[DFT (PBEsol)] monoclinic Li2MgSiSe3S (Cm): cell volume per atom = 22.2 Å^3/atom
[r2SCAN+rVV10] trigonal NiCu5 intermetallic (P-3m1), (11-20) slab, 6.3 Å film: total magnetic moment per atom = 0.10 μB per atom
[r2SCAN meta-GGA] hexagonal lithium niobium oxide (LiNbO2) (P6_3/mmc), point defect Br_{O}, 1 in 16: ⟨d⟩ from the doped site to its 6 NNs = 2.990 angstrom, volume change per atom = 31.20 %
[sX-LDA] cubic CoLiC4O4 (P-43m), point defect B_{C}, 25% B: calculated E_LUMO − E_HOMO = 1.809 eV, total spin moment per cell = 1 μ_B, largest single-site spin moment (m_max) = 1.912 μ_B
[PET-OMat-S (machine-learned potential)] tetragonal barium scandium arsenide (BaScAs) (P4/nmm), point defect Sb_{As}, 1 in 8: substitution energy = 0.57 eV
[r2SCAN meta-GGA] Ti3Pd4Ag (Pmma), Zn substituting for Pd (site 2 of 2), 1 in 16: density of states N(E) averaged over approximately EF ± 0.4 eV = 0.696 states/eV per atom, DOS spin polarization near EF = 17.58 %, total spin moment per cell = 7.162 μ_B, largest single-site spin moment (m_max) = 0.741 μ_B
[r2SCAN+SOC] rhombohedral Sc4AuAg2In intermetallic (R-3m), neutral point defect Vac_{Ag}, 32-atom cell: density of states N(E) averaged over approximately EF ± 0.4 eV = 0.769 states/eV per atom
[HSE06 hybrid DFT] rhombohedral MgY4Zn2Al intermetallic (R-3m): density of states N(E) averaged over approximately EF ± 0.4 eV = 0.642 states/eV per atom
[N12] hexagonal zirconium nickel phosphide (Zr2NiP2) (P6_3/mmc), (11-20) slab, 3.7 Å film: electron work function = 3.75 eV
[SevenNet-0 (machine-learned potential)] hexagonal hafnium gallium phosphide (Hf6GaP2) (P-62m), (10-10) slab, 6.2 Å film: specific surface energy = 1.59 J/m^2
[DFT (PBEsol)] Ag2GaBO4 (I-4): elastic stiffness coefficient c44 = 21.33 GPa, Voigt-Reuss-Hill Poisson ratio ν_VRH = 0.420, longitudinal wave speed cL in a polycrystal = 5.303 km s⁻¹, polycrystalline transverse sound velocity = 1.973 km s⁻¹, Debye temperature (elastic) = 298.7 K
[r2SCAN meta-GGA] rhombohedral AgCa2O6At (R3), point defect Te_{At}, 1 in 4: substitution energy = -2.94 eV
[DFT (PBEsol)] cubic Ti2MnFe intermetallic (Fm-3m), (110) slab, 4.1 Å film: density of states N(E) averaged over approximately EF ± 0.2 eV = 1.292 states/eV per atom, DOS spin polarization near EF = -36.20 %, largest single-site spin moment (m_max) = 2.091 μ_B
[PBEsol0] triclinic Ga4In3AsSb6 (P1): calculated largest spacing between adjacent energy levels near the Fermi level = 0.879 eV, calculated E_LUMO − E_HOMO = 0.879 eV
[PBEsol+SOC] tetragonal EuHBr (P4/nmm): total magnetic moment per atom = 2.32 μB per atom
[r2SCAN meta-GGA] hexagonal Co3Ag intermetallic (P-6m2), point defect Au_{Ag}, 1 in 9 (remark: doubtful: the cells may differ in a second way, such as a distortion that only some of them made, so their differences needn't come from the stated change): density of states N(E) averaged over approximately EF ± 0.4 eV = 0.747 states/eV per atom, total spin moment per cell = 50.3 μ_B, largest single-site spin moment (m_max) = 2.029 μ_B